Task: estimate the HISS result for an interstitial H2 molecule in amorphous In-Ga oxide (In:Ga = 1:2) (remark: a learned potential made the glass; not checked against measurements).
Answer: SD across sites bordering voids of the minimum one-step dissociation barrier of H$_{2}$ to M–H and OH (charge state 0) 0.20 eV and site-to-site standard deviation of the lowest activation energy for a single H$_{2}$ hop (sites beside voids, charge 0) 0.58 eV

Task: estimate the harmonic transition-state theory on rev-vdW-DF2 result for the reaction Mo((CH3)3CN)2(N(CH3)2)2* → Mo(CH3C(CH2)(CH3)N)((CH3)3CN)(N(CH3)2)2* + H* on Mo(110) precovered with 11.4 Si per nm² (1.75 nm² cell) (remark: this method missed its lab check on clean surfaces' barriers; the surface itself rearranges; may be too fast, as any rise to the separated fragments isn't counted).
Answer: log10 of the forward rate coefficient in s⁻¹ at 200 °C -0.6, log10 of the forward rate coefficient in s⁻¹ at 300 °C 1.8 and log10 of the forward rate coefficient in s⁻¹ at 400 °C 3.4

Q: What does RPBE//r²SCAN+rVV10 give for the removal of one surface atom as SiCl4(g) on Cl-modified α-quartz SiO$_{2}$(0001) with Cl in place of 9.7 OH per nm², on a surface of 9.7 geminal silanols per nm² (1.44 nm² cell) (remark: not checked against measurements; a rebuilt layer, which a real surface needn't reach; an upper bound)?
A: The removal energy of the most easily removed site found, with surface species providing any ligands is -2.30 eV.

Q: What does harmonic transition-state theory on RPBE//rev-vdW-DF2 give for the reaction Rh(EtCp)(chd)* → Rh(cyclo[CH2CHCHCHCHCH])(EtCp)* + H* on Rh(211) (chd: 1,3-cyclohexadiene) (remark: further bonds break past the saddle)?
A: The log10 of the forward rate coefficient in s⁻¹ at 200 °C is 8.0, the log10 of the forward rate coefficient in s⁻¹ at 300 °C is 8.9, the log10 of the forward rate coefficient in s⁻¹ at 400 °C is 9.6 and the log10 of the reactive sticking probability at 300 °C is -5.2.

Q: What does RPBE give for the coincidence interface of Si-terminated NiSi2(111) with Ti-terminated TiN(111) (matched at 7:12 surface cells, rotated by 10.9°, TiN strained by -2.8% and -2.8%) (remark: the same calculation in r2SCAN missed its lab check; an idealized interface)?
A: The work of adhesion is 2.96 J/m².

Task: estimate the HSE06 result for a missing In atom in indium gallium zinc oxide InGaZnO$_{4}$ (P2/m) (with its cations ordered, on the In site with 6 O neighbours at a mean 2.19 Å, net spin 1 μB at charge -2 and 0 μB at charge -3).
Answer: (2-/3-) level relative to the valence band maximum 1.47 eV and (2-/3-) level's depth below the conduction band minimum 1.55 eV

Task: estimate the HSE06 on r²SCAN+rVV10 geometries result for a slab model of the orthorhombic Pca21 HfO$_{2}$ (001) surface (free-standing, 6 cation layers) (polar axis c, at -3% biaxial strain, with 1 × (OH⁻ added on the positive face and H⁺ added on the negative face) per 25 Å² cell) (remark: not checked against measurements).
Answer: surface energy per unit area (mean of both faces, relative to the equally strained crystal and free H2O at 0 K) 1.27 J/m², energy relative to the bulk monoclinic (P21/c) phase without strain and free H2O at 0 K 502.7 meV per cation and excess energy of the equally strained parent bulk over the zero-strain bulk monoclinic polymorph (P21/c) 176.0 meV per cation

Task: estimate the r²SCAN on r²SCAN+rVV10 geometries result for intact adsorbed HfCp2Cl2 on pristine Cu(111) (coverage 1.14 per nm²).
Answer: Φ (with adsorbate) 3.95 eV

Task: estimate the transition-state theory on rev-vdW-DF2//r²SCAN+rVV10 result for the reaction RuO4 → RuO3* + O* at a full inhibitor layer of butanethiol (bound by BuSH → C4H9S* + ½ H2; 5.6 per nm²), less one molecule per cell, on clean TiN(100) surface (1.78 nm² cell, gas at 10 Pa) (remark: not checked against measurements; from a constrained structure, not a true saddle; its electronic state is in doubt; the inhibitors move aside, over an unknown barrier; the reference layer relaxed to a lower form; the top may be a constrained point on the way into the layer; with estimated vibrations).
Answer: log10 of the reverse rate constant in s⁻¹ at 250 °C -25.4 and log10 of the reaction probability at 250 °C -3.5

Task: estimate the PBEsol on rescaled r²SCAN geometries result for a free-standing [110] nanowire (d = 1.34 nm) of nickel silicide NiSi$_{2}$ (Fm-3m) (41 atoms per repeat, as Ni14Si27, 300 K, current along the wire) (remark: not checked against measurements).
Answer: ballistic Landauer conductance 7.87 G₀, Sharvin conductance per unit area 0.434 ×10¹⁵ S/m², ratio of ballistic conductance per cross-sectional area to that of the bulk 0.744 and σ/σ$_{bulk}$ in the constant relaxation time approximation with τ = τ$_{bulk}$ 0.745

Task: estimate the r2SCAN result for an O atom (of a hydroxyl; neighbours Ga at 1.92 Å (which has 4 O), Zn at 1.98 Å (4 O); H at 0.969 Å; 0.97 Å from the defect) at interstitial H (charge -1; as a hydroxyl; nearest metals Ga at 2.3 Å, Zn at 2.4 Å, Ga at 2.7 Å, Ga at 2.8 Å and Zn at 2.9 Å) in amorphous Ga-Zn mixed oxide with a molar Ga-to-Zn ratio of 1:2 (remark: not checked against measurements; a learned potential made the glass; metals trap two of the electrons, and in HSE06 such forms are almost never as stable as charge +1; without the cell's charged background, about 0.2 eV higher per unit of positive charge; with the core hole its sign may differ).
Answer: initial-state O 1s core-level binding energy shift relative to the O average in the defect-free film 0.87 eV and initial-state chemical shift of the O 1s XPS binding energy from the same atom's defect-free value 1.02 eV

Task: estimate the RPBE result for C (Fd-3m) (in tension along [110], other stresses relaxed) (remark: past the first instability in r2SCAN).
Answer: tensile stress (true) at 20% extension 108.8 GPa, tensile stress (true) at 22.5% extension 110.7 GPa, tensile stress (true) at 25% extension 110.7 GPa, tensile stress (true) at 27.5% extension 108.9 GPa and tensile stress (true) at 30% extension 104.9 GPa

Task: estimate the HSE06 result for the Sn–vacancy pair in diamond cubic Si (Fd-3m) (charge +1, spin 1/2, about C2h symmetry, nucleus: Sn with 6 Si at 2.87 to 2.89 Å, part of the defect, 2.87 Å from the atom with the most spin) (remark: sensitive to the k-mesh; the isotropic part lacks core polarization).
Answer: isotropic component of the tin-119 hyperfine tensor 541 MHz and A$_{dip}$(¹¹⁹Sn) (A∥ = A$_{iso}$ + 2A_dip) 20.7 MHz

Q: What does r²SCAN+rVV10//rev-vdW-DF2 give for the net reaction RuO$_{4}$(g) + 4SiH$_{4}$(g) = Ru(s) + 4SiH$_{3}$OH(g) (remark: this method missed its lab check, putting depositions too far uphill)?
A: The ΔE$_{elec}$ of reaction is -9.89 eV, the ΔG at 200 °C with each gas at 1 bar is -9.23 eV, the ΔG at 300 °C with each gas at 1 bar is -9.19 eV and the ΔG at 400 °C with each gas at 1 bar is -9.15 eV.

Task: estimate the transition-state theory on optB88-vdW//r²SCAN+rVV10 result for H2 adsorbed on a full inhibitor layer of benzotriazole (bound by benzotriazole + NH2* → C6H4N3* + NH3; 3.4 per nm²) on amorphous Si$_{3}$N$_{4}$ surface with 4.3 NH$_{2}$ nm⁻² and 4.3 NH nm⁻² (1.16 nm² cell, gas at 10 Pa) (remark: r2SCAN+rVV10 missed its lab check on layers' densities and losses; one patch of a glass that a learned potential made; the slab has a lower form).
Answer: log₁₀ of the equilibrium fractional surface coverage of the undissociated molecule at 250 °C, reactions excluded -6.7

Task: estimate the rev-vdW-DF2 result for the reaction SiCl2N(CH3)2* → SiClN(CH3)2* + Cl* on Co/Si-terminated CoSi(100) (remark: not checked against measurements).
Answer: reaction energy with each species adsorbed separately 0.26 eV

Q: What does HSE06 on r²SCAN geometries give for an O atom (bonded to 2 Ga and 1 Zn; 3.97 Å from the defect) at interstitial H (charge -1; as H on metal; nearest metals Zn at 1.7 Å, Zn at 1.7 Å, Ga at 2.8 Å, Ga at 3.0 Å and Ga at 3.4 Å) in amorphous In-Ga-Zn oxide (In:Ga:Zn = 1:3:2) (remark: such values missed their lab check; a learned potential made the glass; usually not the lowest form at this charge)?
A: The C_Q (e²qQ/h) of ¹⁷O is 5.35 MHz.

Q: What does harmonic transition-state theory on optB88-vdW//rev-vdW-DF2 give for CH$_{2}$C* → CH$_{2}$* + C* on the Si/Ti-terminated C54-TiSi$_{2}$(131) surface (a < b < c) (remark: the same calculation in rev-vdW-DF2 missed its lab check on barriers)?
A: The log10 of the forward rate coefficient in s⁻¹ at 200 °C is -3.6, the log10 of the forward rate coefficient in s⁻¹ at 300 °C is -0.6 and the log10 of the forward rate coefficient in s⁻¹ at 400 °C is 1.4.

Task: estimate the DD-PBE0 on HSE06 geometries result for a defect pair of H in an interstitial position and a missing Al atom in wurtzite AlN (P6$_{3}$mc) (charge -1, spin 1/2, about Cs symmetry, nucleus: N with 4 Al at 1.89 to 1.90 Å, 2.88 Å from the atom with the most spin) (remark: the sign means little, as η is near 1).
Answer: ¹⁴N nuclear quadrupole coupling constant 0.11 MHz

Task: estimate the transition-state theory on r²SCAN+rVV10 (no better than guessing on published processes) result for the initial uptake of triethylaluminium after the inhibitor (dimethylamino)trimethylsilane (100 Pa; a full layer wherever it stays) on clean tungsten (110) versus OH-terminated amorphous SiO$_{2}$ (4.1 OH/nm²) (precursor at 10 Pa) (remark: this method missed its lab check on sticking probabilities; first steps on ideal surfaces, not a film's selectivity; one patch of a glass that a learned potential made; the slab has a lower form; this approach missed its lab check on selectivity; uptake on SiO2 may be too high; uptake on W(110) is rough).
Answer: log10 of the uptake selectivity for W(110) over SiO$_{2}$ (ratio of rates) at 150 °C 13.2 and log10 of the uptake selectivity for W(110) over SiO$_{2}$ (ratio of rates) at 250 °C 10.8

Q: What does transition-state theory on PBE0-D3(BJ) give for the gas-phase reaction Si(nPr)Cl3 → SiHCl3 + propene (remark: not checked against measurements)?
A: The log10 of the HPL rate constant k∞ in s⁻¹ at 200 °C is -21.3, the log10 of the HPL rate constant k∞ in s⁻¹ at 300 °C is -15.3 and the log10 of the HPL rate constant k∞ in s⁻¹ at 400 °C is -11.0.

Q: What does scalar-relativistic Hartree-Fock give for a pair of neutral Ni and Pb atoms in vacuum (lowest electronic state found, relative to the separate atoms) (remark: not checked against measurements; lacks spin-orbit coupling, which matters here)?
A: The E$_{int}$ at R = 1 Å is 197.8 eV, the E$_{int}$ at R = 1.1 Å is 128.3 eV, the E$_{int}$ at R = 1.2 Å is 82.52 eV, the E$_{int}$ at R = 1.3 Å is 53.79 eV, the E$_{int}$ at R = 1.4 Å is 35.60 eV and the E$_{int}$ at R = 1.5 Å is 23.76 eV.

Task: estimate the ωB97M-V//ωB97X-D3(BJ) result for gaseous ZrOCl⁻ (singlet, anion of: chlorooxozirconium) (remark: spin-contaminated).
Answer: relative electronic energy of the triplet (singlet = 0) 0.30 eV

Task: estimate the PBEsol ΔSCF on r²SCAN+rVV10 geometries result for an N atom (in C6H4N3; bonded to N and C, and to Zr of the surface) of reacted benzotriazole (split into C6H4N3 (on Zr) and H (on O)) on (-111)-oriented monoclinic ZrO$_{2}$ after surface hydroxylation (4.5 × 10¹⁴ OH/cm² in bridging sites) (coverage 0.75 per nm²) (remark: not checked against measurements; other products may be lower).
Answer: core-level N 1s binding-energy shift (relative to N bonded to N and C in gaseous benzotriazole) -1.03 eV